Calculated properties

crystal & symmetry & theory & result \\
\hline
ordered W0.75Mo0.25Se0.5S1.5 & P3m1, no. 156 & r²SCAN & refractive index for light polarized perpendicular to the c axis 3.750; n (E ∥ c) 2.408 \\
BaMg2Ga2N4 & Cm & r²SCAN & n for E ∥ (θ = 2° from z, φ = 180° from x) 2.383; refractive index for polarisation parallel to the b-axis 2.406; n for E ∥ (θ = 88° from z, φ = 0° from x) 2.432 \\
InAsS3 & Cmc21, no. 36 & r2SCAN and r2SCAN+rVV10 & refractive index for light polarized along the a axis 3.420; refractive index for polarisation parallel to the b-axis 2.558; n (E ∥ c) 3.028 \\
MgGa2Te4 & I-4, no. 82 & r²SCAN & refractive index for light polarized perpendicular to the c axis 2.757; n (E ∥ c) 2.829 \\